Computed values

formula  space group  case  functional  remark  surface energy [J/m2]
(0001)-oriented Mo2Cr surface  P-3m1  film 7.9 angstroms in thickness  MACE-MPA-0 (machine-learned potential)  -  3.10
(110)-oriented Ta2WC3 surface  I4/mmm  film 8.8 angstroms in thickness  GGA-PBEsol  -  1.66
NiTeS2  R-3m  (11-20) surface, 5.1 Å film  HSE  doubtful: it includes the strain energy of another functional's geometry  0.26
(101)-oriented Sc5RhAg4 surface  P4/mmm  film 6.5 angstroms in thickness  optB88-vdW  doubtful: it includes the strain energy of another functional's geometry  1.45